* MnTiB$_{3}$ (space group No. 63): r2SCAN meta-GGA theoretical density 5.28 g/cc, ΔE vs. competing phases 26 meV per atom, E$_{coh}$ per atom 6.13 eV per atom, total density of states (TDOS) at E$_{F}$ 0.22 per eV per atom
* thulium dititanate (Tm$_{2}$Ti$_{2}$O$_{7}$) (space group No. 227): r2SCAN meta-GGA theoretical density 7.26 g/cc, ΔE vs. competing phases 16 meV per atom; vs observed: density = 7010 kg/m³
* Bi$_{4}$GeS$_{7}$ (space group No. 164): r²SCAN+rVV10 theoretical density 6.26 g/cc, ΔE vs. competing phases 55 meV per atom, E$_{coh}$ per atom 3.36 eV per atom
* Zn2Si2AsP3 (space group C2): r²SCAN+rVV10 theoretical density 3.81 g/cc, ΔE vs. competing phases 4 meV per atom, E$_{coh}$ per atom 3.70 eV per atom
* Sc3VO6 (space group Ia-3): r²SCAN+rVV10 theoretical density 4.10 g/cc, ΔE vs. competing phases 24 meV per atom, E$_{coh}$ per atom 7.05 eV per atom
* MoPt$_{7}$N$_{16}$ (space group No. 148): r2SCAN meta-GGA theoretical density 12.26 g/cc, ΔE vs. competing phases 453 meV per atom, E$_{coh}$ per atom 4.71 eV per atom, total density of states (TDOS) at E$_{F}$ 0.19 per eV per atom
* LaSc7In8Se16 (space group C2/m): r2SCAN meta-GGA theoretical density 5.19 g/cc, ΔE vs. competing phases 60 meV per atom, E$_{coh}$ per atom 4.24 eV per atom
* Ga$_{2}$Ca (space group No. 194): DFT (PBEsol) theoretical density 4.87 g/cc, ΔE vs. competing phases -33 meV per atom, total density of states (TDOS) at E$_{F}$ 0.13 per eV per atom
* UPb$_{2}$TeO$_{8}$ (space group No. 14): r²SCAN+rVV10 theoretical density 8.57 g/cc, ΔE vs. competing phases -21 meV per atom, E$_{coh}$ per atom 5.14 eV per atom
* Pt$_{3}$Sc$_{5}$ (space group No. 193): r2SCAN meta-GGA theoretical density 8.67 g/cc, ΔE vs. competing phases 29 meV per atom, E$_{coh}$ per atom 5.73 eV per atom, total density of states (TDOS) at E$_{F}$ 0.91 per eV per atom
* TbMn4Si2 (space group P42/mnm): r2SCAN meta-GGA theoretical density 6.43 g/cc, ΔE vs. competing phases -30 meV per atom, total density of states (TDOS) at E$_{F}$ 0.49 per eV per atom
* AlYBa$_{2}$Te$_{5}$ (space group No. 36): r²SCAN+rVV10 theoretical density 5.35 g/cc, ΔE vs. competing phases 0 meV per atom, E$_{coh}$ per atom 4.39 eV per atom
* GdSb$_{2}$ (space group No. 64): r²SCAN+rVV10 theoretical density 7.95 g/cc, ΔE vs. competing phases 14 meV per atom, E$_{coh}$ per atom 4.18 eV per atom, total density of states (TDOS) at E$_{F}$ 0.25 per eV per atom
* Ho2CuSi4O12 (space group P-1): r2SCAN meta-GGA theoretical density 5.03 g/cc, ΔE vs. competing phases 8 meV per atom
* strontium gallium tantalate (Sr$_{2}$GaTaO$_{6}$) (space group No. 87): r²SCAN+rVV10 theoretical density 7.11 g/cc, ΔE vs. competing phases -53 meV per atom, E$_{coh}$ per atom 6.32 eV per atom
* Sn$_{4}$Au$_{5}$ (space group No. 12), no spin: r²SCAN+rVV10 theoretical density 12.22 g/cc, E$_{coh}$ per atom 3.71 eV per atom, total density of states (TDOS) at E$_{F}$ 0.325 per eV per atom